Simulation summary

Within HSE06 (partly with r2SCAN force constants) + T-matrix and Boltzmann transport, a substitutional lanthanum impurity at the silicon site in beta-carborundum (q = -1, without phonon-carrier scattering) (remark: the same calculation in r2SCAN missed its lab check on dopants that give free carriers; the defect's scattering is probably a little low; may not be converged in the phonon mesh; from a small supercell, whose images affect the defect strongly) is found to have a lattice thermal conductivity κ_L (300 K, 1e17 defects/cm³) of 537 W/(m K), a lattice thermal conductivity κ_L (300 K, 1e18 defects/cm³) of 509 W/(m K), a phonon contribution to the thermal conductivity at 300 K with 1 × 10¹⁹ defects per cm³ of 390 W/(m K) and a lattice thermal conductivity (LTC) with 1 × 10^20 defects/cm^3 at T = 300 K of 172 W/(m K).